Relaxed structures from a DFT study of Re on Al's site in InAl7N8 (Cm)

They can include metastable forms and reference structures, such as a clean host or a free molecule. Learned potentials proposed many of the starting structures, and made any amorphous part.

A periodic cell (Al27In4N32Re, charge +4), relaxed in r2SCAN with forces of up to 0.43 eV/Å left:
64
Lattice="-5.0701 6.3149 5.4776 5.0701 6.3149 -5.4776 -5.1002 6.3149 -5.4806" pbc="T T T"
Al 0.01 10.917 -8.277
N -0.741 9.464 -7.435
Re -2.55 12.632 -7.315
N -0.7 12.629 -7.31
Al -2.591 9.357 -7.247
Al -0.048 6.315 -5.451
N 1.91 6.315 -5.458
In 0.004 9.475 -5.48
N 2.106 9.479 -5.468
N -2.977 12.629 -5.549
N -3.174 9.464 -5.45
N -3.175 15.797 -5.449
Al 2.576 7.888 -4.657
N -0.659 7.789 -4.469
Al -2.543 7.873 -4.53
N -5.756 7.996 -4.488
N -5.74 10.926 -4.459
Al -2.536 10.942 -4.458
N -0.694 11.161 -4.47
N -5.741 14.335 -4.459
Al -2.537 14.319 -4.459
N -5.757 17.264 -4.488
Al -5.061 8.029 -2.799
N -3.191 4.726 -2.71
Al -0.148 4.739 -2.724
N 1.929 4.797 -2.673
N 1.929 7.835 -2.674
N -3.192 7.904 -2.711
Al -0.15 7.892 -2.723
N -3.191 11.031 -2.707
Al -5.101 11.055 -2.713
Al -0.026 11.072 -2.714
Al -5.101 14.206 -2.714
N -3.191 14.231 -2.708
N -5.811 9.482 -1.958
N -0.722 12.63 -1.963
N -0.712 6.315 -1.949
Al -2.507 3.159 -1.815
N -0.577 3.164 -1.819
Al -2.621 6.315 -1.822
Al -2.508 9.471 -1.817
N -0.579 9.468 -1.819
Al -7.661 9.588 -1.769
Al -7.581 12.63 -1.835
N -5.667 12.631 -1.818
Al -2.6 12.632 -1.842
Al -0.022 3.159 0.024
N -3.148 6.316 0.033
In -0.139 6.316 0.031
In -5.067 9.47 -0.003
N -2.965 9.467 0.009
Al -0.022 9.471 0.023
In -10.124 12.631 -0.034
N -8.03 12.631 -0.005
Al -5.04 6.316 0.174
Al -2.494 11.057 0.822
Al -7.613 11.075 0.948
Al -2.531 4.72 0.967
N -5.764 7.785 1.008
Al -2.532 7.912 0.967
N -5.729 11.157 1.009
N -3.182 4.755 2.755
Al -5.097 7.873 2.765
N -3.183 7.876 2.755

A periodic cell (Al27In4N32Re, charge +2, atomic moments summing to 1.8 μB), relaxed in r2SCAN with forces of up to 0.24 eV/Å left:
64
Lattice="-5.0701 6.3149 5.4776 5.0701 6.3149 -5.4776 -5.1002 6.3149 -5.4806" pbc="T T T"
Al -0.005 10.984 -8.231
N -0.739 9.472 -7.437
Al -2.607 9.401 -7.278
Re -2.559 12.63 -7.325
N -0.58 12.63 -7.286
N -2.973 6.316 -5.48
N -3.171 9.469 -5.452
In -0.001 9.476 -5.484
N 2.103 9.483 -5.476
N -3.171 15.791 -5.452
Al -0.043 6.315 -5.448
N 1.916 6.315 -5.449
Al -5.123 9.473 -5.447
N -2.993 12.63 -5.443
Al -5.123 15.788 -5.447
Al 2.558 7.904 -4.601
N -0.671 7.787 -4.474
Al -2.549 7.881 -4.531
N -5.754 7.998 -4.473
N -5.753 10.93 -4.46
Al -2.536 10.993 -4.484
N -0.675 11.159 -4.463
N -5.753 14.33 -4.46
Al -2.535 14.268 -4.484
N -5.754 17.263 -4.473
Al -5.076 7.962 -2.754
N -3.181 4.723 -2.715
Al -0.098 4.732 -2.731
N 1.878 4.716 -2.735
N -3.181 7.908 -2.715
Al -0.098 7.899 -2.731
N 1.878 7.915 -2.735
Al -5.105 11.041 -2.718
N -3.193 11.033 -2.71
Al -0.024 11.073 -2.716
Al -5.105 14.22 -2.717
N -3.193 14.228 -2.71
N -0.698 6.315 -1.956
N -5.81 9.474 -1.959
N -0.727 12.63 -1.961
Al -2.508 3.157 -1.823
N -0.586 3.155 -1.814
Al -2.605 6.315 -1.824
Al -7.677 9.546 -1.801
Al -2.508 9.474 -1.823
N -0.586 9.476 -1.814
Al -7.585 12.63 -1.831
N -5.668 12.63 -1.819
Al -2.609 12.631 -1.832
N -3.148 6.316 0.028
In -0.065 6.315 0.026
In -5.071 9.47 -0.007
N -2.966 9.463 0.002
In -10.145 12.631 -0.025
Al -5.072 6.315 0.101
Al -2.512 11.041 0.877
Al -7.619 11.065 0.946
Al -2.535 4.731 0.959
N -5.745 7.787 1.015
Al -2.535 7.9 0.96
N -5.74 11.159 1.004
N -3.18 4.761 2.759
Al -5.094 7.873 2.762
N -3.18 7.87 2.759

A periodic cell (Al27In4N32Re), relaxed in r2SCAN with forces of up to 0.22 eV/Å left:
64
Lattice="-5.0701 6.3149 5.4776 5.0701 6.3149 -5.4776 -5.1002 6.3149 -5.4806" pbc="T T T"
Al -0.053 11.05 -8.174
N -0.743 9.473 -7.431
Re -2.709 12.63 -7.372
Al -2.619 9.426 -7.298
Al -2.619 15.835 -7.299
N -0.541 12.63 -7.221
In -5.096 6.316 -5.476
N -2.993 6.316 -5.47
In 0 9.47 -5.479
N 2.104 9.497 -5.479
In -5.034 12.63 -5.46
Al -0.043 6.315 -5.43
N 1.92 6.316 -5.438
Al -5.123 9.482 -5.427
N -3.172 9.482 -5.447
Al -0.042 12.63 -5.389
Al -5.123 15.779 -5.427
N -3.172 15.78 -5.448
N -2.918 12.63 -5.309
Al 2.557 7.925 -4.564
N -0.699 7.786 -4.476
Al -2.57 7.889 -4.524
N -5.746 8.007 -4.455
N -5.755 10.949 -4.459
Al -2.514 11.018 -4.469
Al -2.514 14.243 -4.47
N -5.755 14.312 -4.459
N -5.746 17.254 -4.455
N -0.646 11.138 -4.428
N 1.814 4.606 -2.818
N 1.814 8.025 -2.818
N -3.185 4.725 -2.709
Al -0.08 4.713 -2.734
Al -5.123 7.896 -2.697
N -3.185 7.906 -2.708
Al -0.08 7.918 -2.735
Al -5.106 11.033 -2.717
N -3.194 11.025 -2.686
Al -0.013 11.068 -2.695
Al -5.106 14.228 -2.717
N -3.193 14.235 -2.686
N -0.678 6.315 -1.956
N -5.813 9.473 -1.953
N -0.727 12.63 -1.945
N -0.6 3.147 -1.791
Al -2.514 3.166 -1.816
Al -2.601 6.316 -1.807
Al -2.514 9.465 -1.815
N -0.6 9.484 -1.79
Al -7.58 12.631 -1.814
N -5.663 12.631 -1.807
Al -2.614 12.63 -1.817
N -3.152 6.316 0.041
N -2.966 9.448 -0.001
In -5.07 9.476 -0.001
Al -2.513 11.021 0.914
Al -2.532 4.748 0.962
N -5.716 7.808 1.05
Al -2.532 7.883 0.963
Al -7.64 11.056 0.953
N -5.769 11.16 1.002
N -3.171 4.777 2.777
Al -5.083 7.878 2.783
N -3.172 7.855 2.777

A periodic cell (Al27In4N32Re, atomic moments summing to 1.6 μB), relaxed in r2SCAN with forces of up to 0.30 eV/Å left:
64
Lattice="-5.0701 6.3149 5.4776 5.0701 6.3149 -5.4776 -5.1002 6.3149 -5.4806" pbc="T T T"
Al -0.025 11.03 -8.206
Re -2.578 12.63 -7.593
N -0.743 9.475 -7.439
Al -2.621 9.407 -7.278
Al -2.621 15.854 -7.278
N -0.52 12.631 -7.237
N -2.989 6.316 -5.472
Al -0.05 6.315 -5.451
In 0.015 9.467 -5.486
N 2.118 9.47 -5.465
In -5.011 12.629 -5.492
Al -5.121 9.488 -5.441
N -3.17 9.476 -5.446
N -2.913 12.63 -5.36
Al -0.042 12.63 -5.382
Al -5.121 15.774 -5.441
N -3.17 15.785 -5.445
N -0.694 7.785 -4.482
Al -2.566 7.892 -4.526
Al 2.565 7.863 -4.541
N -5.728 8.016 -4.474
N -5.749 10.956 -4.475
Al -2.523 11.039 -4.494
Al -2.523 14.222 -4.494
N -5.749 14.305 -4.476
N -5.728 17.245 -4.474
N -0.649 11.135 -4.442
N 1.802 4.595 -2.779
N 1.802 8.037 -2.779
N -3.18 4.718 -2.707
Al -0.108 4.722 -2.733
Al -5.095 7.917 -2.729
N -3.18 7.913 -2.707
Al -0.108 7.909 -2.734
Al -5.107 11.036 -2.732
N -3.196 11.021 -2.702
Al -0.017 11.069 -2.708
Al -5.107 14.224 -2.732
N -3.196 14.24 -2.702
N -0.718 6.316 -1.959
N -5.813 9.471 -1.961
N -0.731 12.63 -1.959
N -0.599 3.146 -1.803
Al -2.513 3.152 -1.811
Al -2.617 6.315 -1.804
Al -2.513 9.479 -1.811
N -0.599 9.485 -1.803
Al -7.584 12.63 -1.821
N -5.673 12.63 -1.822
Al -2.623 12.63 -1.843
N -3.158 6.316 0.041
In -5.055 9.478 -0.007
N -2.951 9.476 0.012
N -3.179 12.631 -0.01
Al -2.506 11.084 0.937
Al -2.526 4.74 0.955
N -5.719 7.81 1.036
Al -2.526 7.891 0.955
Al -7.636 11.054 0.951
N -5.764 11.161 0.996
N -3.174 4.776 2.769
Al -5.086 7.877 2.77
N -3.174 7.855 2.77
In -5.064 6.316 5.47

A periodic cell (Al27In4N32Re, charge -2), relaxed in r2SCAN with forces of up to 0.28 eV/Å left:
64
Lattice="-5.0701 6.3149 5.4776 5.0701 6.3149 -5.4776 -5.1002 6.3149 -5.4806" pbc="T T T"
In -0.053 12.63 -10.931
Al -0.06 10.933 -8.255
N -0.741 9.398 -7.44
Al -2.637 9.534 -7.308
Re -1.889 12.631 -7.348
Al -2.637 15.727 -7.308
N -3.011 6.315 -5.467
N 1.898 6.315 -5.464
N -3.174 9.486 -5.461
In 0 9.473 -5.484
N 2.105 9.459 -5.455
N -3.175 15.775 -5.461
Al -0.046 6.316 -5.448
N -3.045 12.631 -5.438
Al -2.563 11.073 -4.552
Al -2.563 14.188 -4.552
N -0.712 7.781 -4.499
Al -2.573 7.909 -4.54
N -5.743 8.066 -4.533
N -5.757 10.96 -4.48
N -5.757 14.3 -4.48
N -5.742 17.195 -4.533
Al 2.536 7.839 -4.434
N -0.674 11.143 -4.422
N -3.202 4.644 -2.751
Al -5.13 8.012 -2.778
N -3.202 7.987 -2.751
N 1.761 4.689 -2.736
Al -0.089 4.777 -2.737
Al -0.088 7.853 -2.737
N 1.761 7.943 -2.737
Al -5.103 11.073 -2.745
N -3.194 11.05 -2.717
Al -0.023 11.051 -2.689
Al -5.103 14.187 -2.745
N -3.194 14.21 -2.717
N -0.88 6.315 -1.994
N -5.811 9.548 -1.963
N -0.722 12.63 -1.946
Al -2.522 3.135 -1.816
N -0.623 3.164 -1.819
N -5.084 6.315 -1.763
Al -2.826 6.315 -1.824
Al -2.522 9.495 -1.815
N -0.623 9.466 -1.82
Al -7.61 12.63 -1.819
N -5.689 12.63 -1.82
Al -2.612 12.63 -1.824
In -0.003 6.316 -0.104
Al -0.019 3.203 -0.001
Al -0.02 9.427 -0.002
In -5.071 9.473 -0.006
N -2.967 9.487 0.024
N -3.129 6.316 0.121
Al -5.058 6.315 0.16
Al -7.642 11.037 0.938
Al -2.527 4.719 0.984
Al -2.527 7.913 0.985
Al -2.534 11.107 1.044
N -5.781 11.165 0.979
N -5.744 7.802 1.056
N -3.183 4.748 2.792
Al -5.093 7.895 2.789
N -3.183 7.883 2.792

A periodic cell (Al27In4N32Re, charge -2, atomic moments summing to 1.7 μB), relaxed in r2SCAN with forces of up to 0.23 eV/Å left:
64
Lattice="-5.0701 6.3149 5.4776 5.0701 6.3149 -5.4776 -5.1002 6.3149 -5.4806" pbc="T T T"
In -0.041 12.629 -10.931
Al -0.156 11.016 -8.114
N -0.641 9.337 -7.411
Re -2.444 12.137 -7.342
Al -2.638 15.788 -7.317
Al -2.537 9.554 -7.236
N -0.388 12.703 -7.185
N -3.008 6.303 -5.468
In 0.028 9.453 -5.452
N 2.131 9.486 -5.467
In -5.014 12.63 -5.544
Al -0.047 6.305 -5.448
N -3.21 9.393 -5.398
Al -5.134 9.458 -5.426
Al -5.115 15.768 -5.438
N -3.173 15.79 -5.447
N -2.929 12.688 -5.321
Al -2.508 11.027 -4.61
N -0.704 7.76 -4.476
Al -2.571 7.862 -4.51
Al 2.515 7.885 -4.474
N -5.73 10.958 -4.479
N -5.728 14.288 -4.475
Al -2.507 14.252 -4.492
N -5.75 17.23 -4.464
N -5.772 7.998 -4.439
N -0.626 11.148 -4.43
N 1.681 4.515 -2.961
Al -0.147 4.736 -2.759
N 1.774 8.084 -2.81
N -3.219 4.703 -2.707
Al -5.113 7.924 -2.694
N -3.188 7.912 -2.711
Al -0.037 7.891 -2.734
Al -5.081 11.025 -2.738
N -3.169 11.021 -2.735
Al 0.004 11.063 -2.694
Al -5.057 14.16 -2.738
N -3.158 14.221 -2.706
N -0.776 6.319 -1.968
N -5.808 9.492 -1.957
Al -2.588 12.619 -1.857
N -0.697 12.638 -1.946
Al -2.533 3.155 -1.811
N -0.621 3.154 -1.79
Al -2.68 6.309 -1.799
Al -2.502 9.466 -1.85
N -0.604 9.486 -1.796
Al -7.578 12.645 -1.813
N -5.656 12.596 -1.82
N -2.948 9.443 -0.034
In -5.054 9.48 -0.007
N -3.164 12.627 -0.016
Al -5.063 6.332 0.112
N -3.12 6.32 0.085
Al -2.531 11.044 0.882
Al -2.511 4.737 0.979
Al -2.508 7.902 0.989
Al -7.677 11.047 0.956
N -5.816 11.157 0.97
N -5.698 7.818 1.064
N -3.156 4.791 2.788
Al -5.043 7.905 2.796
N -3.133 7.89 2.806

A periodic cell (Al27In4N32Re, charge -4, atomic moments summing to 1.5 μB), relaxed in r2SCAN with forces of up to 0.18 eV/Å left:
64
Lattice="-5.0701 6.3149 5.4776 5.0701 6.3149 -5.4776 -5.1002 6.3149 -5.4806" pbc="T T T"
Al -0.073 10.998 -8.205
N -0.718 9.433 -7.405
Re -3.062 12.749 -7.396
Al -2.602 9.436 -7.298
N -0.182 12.621 -7.284
Al -2.609 15.794 -7.3
In -5.085 6.307 -5.472
N -2.982 6.314 -5.452
In 0.066 9.427 -5.45
Al -5.104 9.529 -5.464
N 2.161 9.524 -5.536
Al -5.101 15.728 -5.458
Al -0.006 6.317 -5.403
N -3.154 9.456 -5.448
Al -0.24 12.618 -5.393
N -3.151 15.812 -5.441
N -2.674 12.585 -5.291
Al 2.574 7.923 -4.581
N -0.69 7.766 -4.47
Al -2.545 7.888 -4.494
N -5.729 8.031 -4.503
N -5.728 10.995 -4.467
Al -2.506 10.99 -4.48
Al -2.517 14.224 -4.53
N -5.739 14.269 -4.457
N -5.739 17.224 -4.496
N -0.626 11.065 -4.397
N 1.808 8.268 -2.988
N 1.872 4.445 -2.88
N -3.265 4.611 -2.779
N -3.267 8.019 -2.769
Al 0.026 4.954 -2.655
Al -0.016 7.712 -2.661
Al -5.15 7.935 -2.726
Al -5.083 11.05 -2.731
N -3.175 11.022 -2.682
Al 0.034 11.022 -2.684
Al -5.078 14.209 -2.729
N -3.168 14.225 -2.706
N -1.203 6.312 -2.008
N -0.687 12.628 -1.968
Al -2.467 3.189 -1.865
N -5.792 9.507 -1.939
Al -2.578 12.627 -1.859
N -0.568 3.175 -1.806
Al -3.02 6.309 -1.798
Al -2.482 9.441 -1.832
N -0.589 9.464 -1.79
Al -7.559 12.627 -1.795
N -5.639 12.63 -1.791
In 0.043 6.325 -0.223
N -2.929 9.431 -0.019
In -5.027 9.504 0.019
N -3.127 12.63 -0.025
N -3.258 6.313 0.149
Al -2.507 11.032 0.943
Al -2.523 4.772 0.963
Al -2.53 7.853 0.967
Al -7.598 11.059 0.986
N -5.733 11.179 1.018
N -5.707 7.859 1.07
N -3.133 4.796 2.809
N -3.14 7.831 2.806
Al -5.046 7.916 2.785

A periodic cell (Al27In4N32Re, charge -3, atomic moments summing to 0.8 μB), relaxed in r2SCAN with forces of up to 0.45 eV/Å left:
64
Lattice="-5.0701 6.3149 5.4776 5.0701 6.3149 -5.4776 -5.1002 6.3149 -5.4806" pbc="T T T"
Al -0.064 11.002 -8.212
N -0.724 9.44 -7.418
Al -2.603 9.448 -7.311
Re -3.096 12.63 -7.293
N -0.164 12.63 -7.291
Al -2.603 15.813 -7.311
In -5.08 6.315 -5.471
N -2.975 6.315 -5.46
In 0.044 9.438 -5.462
Al -5.1 9.53 -5.454
N -3.144 9.474 -5.458
N 2.145 9.511 -5.505
Al -5.1 15.731 -5.454
N -3.144 15.788 -5.458
Al -0.009 6.315 -5.416
N -2.624 12.63 -5.359
Al -0.205 12.63 -5.396
Al 2.568 7.919 -4.559
N -0.669 7.766 -4.468
Al -2.532 7.892 -4.5
N -5.736 8.034 -4.501
N -5.743 10.991 -4.462
Al -2.505 11.024 -4.494
Al -2.505 14.237 -4.494
N -5.743 14.27 -4.462
N -5.736 17.227 -4.5
N -0.63 11.082 -4.402
N 1.857 4.505 -2.888
N 1.857 8.126 -2.888
N -3.258 4.604 -2.779
N -3.258 8.027 -2.78
Al -0.023 4.924 -2.663
Al -0.022 7.707 -2.663
Al -5.134 7.943 -2.734
N -3.169 11.036 -2.697
Al 0.02 11.027 -2.686
Al -5.081 11.052 -2.733
Al -5.081 14.209 -2.732
N -3.169 14.226 -2.698
N -1.198 6.315 -2.018
N -0.689 12.63 -1.964
N -5.794 9.506 -1.941
Al -2.476 3.186 -1.843
N -0.574 3.181 -1.795
Al -3.02 6.316 -1.814
Al -2.476 9.445 -1.844
N -0.574 9.45 -1.796
Al -7.563 12.63 -1.805
N -5.644 12.63 -1.798
Al -2.579 12.631 -1.846
In -0.021 6.316 -0.213
N -2.925 9.435 -0.028
In -5.026 9.508 0.016
N -3.126 12.63 -0.005
N -3.246 6.316 0.141
Al -2.502 11.027 0.919
Al -2.535 4.77 0.963
Al -2.535 7.862 0.963
Al -7.602 11.054 0.978
N -5.74 11.18 1.009
N -5.7 7.864 1.075
N -3.144 4.781 2.801
N -3.144 7.849 2.801
Al -5.05 7.919 2.791

A periodic cell (Al27In4N32Re, charge -3, atomic moments summing to 2.4 μB), relaxed in r2SCAN with forces of up to 0.31 eV/Å left:
64
Lattice="-5.0701 6.3149 5.4776 5.0701 6.3149 -5.4776 -5.1002 6.3149 -5.4806" pbc="T T T"
Al -0.057 11.02 -8.206
N -0.734 9.457 -7.437
Al -2.623 9.528 -7.313
N -0.181 12.631 -7.277
Al -2.623 15.736 -7.315
Re -2.927 12.614 -7.102
In -5.081 6.316 -5.483
N -2.977 6.315 -5.469
In 0.029 9.454 -5.484
N 2.131 9.521 -5.511
Al -0.016 6.315 -5.437
N -3.158 9.444 -5.443
Al -5.1 9.513 -5.446
Al -0.071 12.631 -5.404
Al -5.1 15.747 -5.447
N -3.157 15.814 -5.445
N -2.894 12.634 -5.087
Al 2.551 7.923 -4.59
N -0.666 7.775 -4.482
Al -2.532 7.883 -4.517
N -5.748 8.018 -4.495
N -5.75 10.968 -4.462
Al -2.518 10.995 -4.485
N -5.748 14.292 -4.463
Al -2.516 14.27 -4.48
N -5.747 17.243 -4.496
N -0.631 11.114 -4.43
N 1.822 4.545 -2.947
N 1.824 8.084 -2.939
N -3.23 4.636 -2.775
N -3.231 7.995 -2.775
Al -0.024 4.834 -2.671
Al -0.022 7.797 -2.673
Al -5.127 7.926 -2.728
Al -5.086 11.04 -2.735
N -3.174 11.004 -2.671
Al 0.018 11.042 -2.703
Al -5.086 14.22 -2.736
N -3.175 14.258 -2.668
N -1.074 6.317 -2.083
N -5.805 9.489 -1.958
N -0.697 12.631 -1.971
Al -2.593 12.631 -1.868
Al -2.486 3.191 -1.838
N -0.579 3.163 -1.799
Al -2.915 6.316 -1.845
Al -2.485 9.44 -1.84
N -0.578 9.467 -1.8
Al -7.568 12.631 -1.815
N -5.648 12.63 -1.812
In -0.028 6.314 -0.178
N -2.937 9.425 -0.036
In -5.039 9.494 -0.006
N -3.131 12.631 -0.023
N -3.173 6.316 0.113
Al -2.517 11.023 0.884
Al -2.524 4.752 0.977
N -5.7 7.833 1.048
Al -2.523 7.88 0.976
Al -7.603 11.061 0.96
N -5.738 11.171 0.996
N -3.149 4.768 2.802
Al -5.052 7.905 2.775
N -3.148 7.865 2.802

A periodic cell (Al27In4N32Re, charge -1, atomic moments summing to 0.8 μB), relaxed in r2SCAN with forces of up to 0.35 eV/Å left:
64
Lattice="-5.0701 6.3149 5.4776 5.0701 6.3149 -5.4776 -5.1002 6.3149 -5.4806" pbc="T T T"
In -0.042 12.631 -10.944
Al -0.046 10.967 -8.214
N -0.745 9.427 -7.438
Re -2.039 12.63 -7.35
Al -2.641 9.526 -7.314
Al -2.642 15.735 -7.314
N -0.121 12.63 -7.19
N -3.009 6.316 -5.474
Al -0.052 6.315 -5.453
N 1.901 6.316 -5.469
N -3.183 9.484 -5.462
In -0.009 9.475 -5.484
N 2.098 9.479 -5.474
N -3.183 15.778 -5.462
N -3 12.631 -5.439
N -0.711 7.784 -4.501
Al -2.573 7.903 -4.545
Al 2.505 7.882 -4.502
N -5.77 8.023 -4.482
N -5.741 10.953 -4.476
Al -2.555 11.047 -4.532
Al -2.555 14.214 -4.532
N -5.741 14.307 -4.476
N -5.77 17.238 -4.482
N -0.669 11.152 -4.432
N 1.765 4.704 -2.773
N 1.765 7.927 -2.773
N -3.196 4.673 -2.744
Al -0.096 4.768 -2.743
Al -0.096 7.862 -2.743
Al -5.116 7.979 -2.736
N -3.197 7.959 -2.744
N -3.195 11.046 -2.714
Al -5.106 11.057 -2.733
Al -0.02 11.053 -2.694
Al -5.106 14.203 -2.733
N -3.195 14.215 -2.714
N -0.83 6.315 -1.982
N -5.815 9.519 -1.96
N -0.719 12.63 -1.95
Al -2.517 3.148 -1.828
N -0.613 3.156 -1.81
Al -2.743 6.316 -1.825
Al -2.517 9.483 -1.828
N -0.613 9.475 -1.81
Al -7.601 12.63 -1.823
N -5.68 12.63 -1.825
Al -2.608 12.63 -1.83
In 0.008 6.315 -0.079
Al -0.029 3.173 0.023
In -5.079 9.47 -0.006
N -2.973 9.467 0.004
Al -0.029 9.458 0.023
N -3.101 6.316 0.1
Al -5.006 6.315 0.182
Al -7.644 11.043 0.932
Al -2.512 4.722 0.979
N -5.739 7.794 1.046
Al -2.512 7.91 0.979
Al -2.565 11.064 0.976
N -5.781 11.162 0.977
N -3.18 4.75 2.776
Al -5.089 7.893 2.783
N -3.18 7.881 2.776

A periodic cell (Al27In4N32Re, charge -1, atomic moments summing to 2.4 μB), relaxed in r2SCAN:
64
Lattice="-5.0701 6.3149 5.4776 5.0701 6.3149 -5.4776 -5.1002 6.3149 -5.4806" pbc="T T T"
Al -0.009 10.997 -8.219
Re -2.247 12.653 -7.527
N -0.748 9.466 -7.44
Al -2.645 9.494 -7.307
Al -2.652 15.777 -7.305
N -0.282 12.602 -7.179
N -3.007 6.316 -5.477
N 1.898 6.318 -5.477
Al -5.113 9.505 -5.463
N -3.171 9.487 -5.459
In 0.007 9.468 -5.481
N 2.113 9.471 -5.461
In -5.038 12.631 -5.537
Al -5.121 15.762 -5.456
N -3.175 15.782 -5.455
Al -0.047 6.317 -5.45
N -2.967 12.64 -5.356
N -0.716 7.781 -4.496
Al -2.58 7.9 -4.54
Al 2.552 7.864 -4.489
N -5.725 8.039 -4.509
N -5.744 10.958 -4.476
Al -2.543 11.057 -4.515
Al -2.542 14.214 -4.509
N -5.744 14.304 -4.474
N -5.732 17.227 -4.487
N -0.658 11.141 -4.432
N 1.759 4.651 -2.796
Al -5.118 7.918 -2.75
N 1.737 7.988 -2.782
N -3.174 4.69 -2.727
Al -0.097 4.756 -2.742
N -3.194 7.933 -2.728
Al -0.114 7.879 -2.737
Al -5.111 11.035 -2.733
N -3.201 11.026 -2.701
Al -0.023 11.056 -2.698
Al -5.109 14.218 -2.732
N -3.198 14.237 -2.697
N -0.793 6.314 -1.965
N -5.826 9.469 -1.965
N -0.73 12.631 -1.962
Al -2.51 3.149 -1.809
N -0.609 3.157 -1.813
Al -2.692 6.314 -1.806
Al -2.522 9.478 -1.817
N -0.619 9.479 -1.805
Al -7.598 12.633 -1.823
N -5.68 12.628 -1.823
Al -2.623 12.631 -1.835
In -5.064 9.476 -0.008
N -2.958 9.472 0.01
In -0.015 12.628 -0.002
Al -5.044 6.31 0.146
N -3.117 6.316 0.089
Al -7.641 11.05 0.937
Al -2.515 4.728 0.973
N -5.725 7.802 1.04
Al -2.516 7.904 0.973
Al -2.526 11.081 0.976
N -5.779 11.165 0.979
N -3.178 4.761 2.781
Al -5.088 7.89 2.777
N -3.175 7.876 2.781

A periodic cell (Al27In4N32Re, charge -1, atomic moments summing to 4.1 μB), relaxed in r2SCAN with forces of up to 0.31 eV/Å left:
64
Lattice="-5.0701 6.3149 5.4776 5.0701 6.3149 -5.4776 -5.1002 6.3149 -5.4806" pbc="T T T"
Al -0.004 11.011 -8.2
N -0.735 9.464 -7.44
Re -2.383 12.652 -7.44
Al -2.63 9.469 -7.307
Al -2.631 15.791 -7.307
N -0.268 12.623 -7.237
N -3.006 6.315 -5.473
Al -0.046 6.316 -5.451
N 1.899 6.316 -5.471
In 5.056 6.315 -5.47
N -3.178 9.475 -5.453
In 0.004 9.474 -5.483
N 2.109 9.485 -5.479
N -3.179 15.786 -5.453
Al -5.124 9.483 -5.447
Al -5.126 15.777 -5.447
N -3.016 12.629 -5.318
N -0.706 7.784 -4.501
Al -2.568 7.896 -4.541
Al 2.534 7.889 -4.52
N -5.747 8.02 -4.465
N -5.749 10.945 -4.467
Al -2.544 11.041 -4.507
Al -2.544 14.217 -4.509
N -5.749 14.315 -4.468
N -5.747 17.241 -4.464
N -0.66 11.153 -4.444
N 1.758 4.565 -2.82
N 1.745 8.076 -2.829
N -3.161 4.694 -2.732
Al -0.088 4.734 -2.745
Al -5.079 7.928 -2.72
N -3.165 7.934 -2.73
Al -0.098 7.899 -2.745
Al -5.103 11.039 -2.727
N -3.195 11.027 -2.697
Al -0.015 11.065 -2.703
Al -5.104 14.221 -2.728
N -3.195 14.234 -2.698
N -0.762 6.315 -1.979
N -5.805 9.482 -1.963
N -0.727 12.63 -1.952
N -0.61 3.143 -1.803
Al -2.51 3.151 -1.82
Al -2.662 6.314 -1.819
Al -2.514 9.479 -1.818
N -0.614 9.49 -1.801
Al -7.593 12.63 -1.821
N -5.674 12.63 -1.823
Al -2.617 12.631 -1.835
In 0.011 6.315 -0.037
In -5.068 9.47 -0.006
N -2.963 9.462 0.001
Al -5.05 6.313 0.099
N -3.113 6.316 0.069
Al -7.635 11.049 0.936
Al -2.521 4.73 0.972
N -5.729 7.79 1.032
Al -2.521 7.901 0.972
Al -2.537 11.058 0.961
N -5.772 11.162 0.978
N -3.173 4.774 2.778
Al -5.085 7.88 2.773
N -3.173 7.858 2.778

A periodic cell (Al27In4N32Re, charge +1, atomic moments summing to 1 μB), relaxed in r2SCAN with forces of up to 0.22 eV/Å left:
64
Lattice="-5.0701 6.3149 5.4776 5.0701 6.3149 -5.4776 -5.1002 6.3149 -5.4806" pbc="T T T"
Al -0.029 11.03 -8.202
N -0.739 9.476 -7.436
Re -2.652 12.631 -7.438
Al -2.609 9.404 -7.281
N -0.57 12.632 -7.242
N -2.984 6.316 -5.476
N -3.17 9.478 -5.45
In 0.002 9.472 -5.482
N 2.105 9.487 -5.478
N -3.17 15.784 -5.45
Al -0.046 6.316 -5.44
N 1.917 6.316 -5.445
Al -5.121 9.48 -5.436
In -5.073 12.63 -5.45
N -2.933 12.63 -5.399
Al -0.034 12.632 -5.387
Al -5.122 15.781 -5.436
Al 2.563 7.913 -4.589
N -0.688 7.787 -4.476
Al -2.564 7.887 -4.528
N -5.747 8.006 -4.465
N -5.756 10.942 -4.462
Al -2.518 11.021 -4.49
Al -2.518 14.241 -4.49
N -5.755 14.319 -4.463
N -5.747 17.256 -4.465
N -0.653 11.146 -4.442
N 1.837 4.652 -2.773
N 1.839 7.979 -2.774
N -3.182 4.727 -2.71
Al -0.107 4.72 -2.732
Al -5.099 7.918 -2.724
N -3.182 7.906 -2.71
Al -0.108 7.913 -2.733
Al -5.106 11.037 -2.721
N -3.194 11.032 -2.706
Al -0.017 11.072 -2.705
Al -5.106 14.225 -2.721
N -3.194 14.23 -2.706
N -5.809 9.471 -1.958
N -0.728 12.631 -1.952
N -0.684 6.317 -1.949
Al -2.514 3.159 -1.822
N -0.595 3.151 -1.802
Al -2.602 6.316 -1.808
Al -7.679 9.543 -1.804
Al -2.515 9.473 -1.822
N -0.595 9.481 -1.802
Al -7.582 12.631 -1.824
N -5.665 12.631 -1.812
Al -2.613 12.631 -1.833
N -3.154 6.316 0.035
In -5.069 9.475 -0.004
N -2.965 9.46 0
In -10.155 12.632 -0.011
Al -2.507 11.034 0.89
Al -7.633 11.06 0.95
Al -2.534 4.744 0.957
N -5.724 7.802 1.037
Al -2.533 7.889 0.957
N -5.757 11.16 1.002
N -3.174 4.77 2.768
Al -5.087 7.875 2.774
N -3.174 7.863 2.768
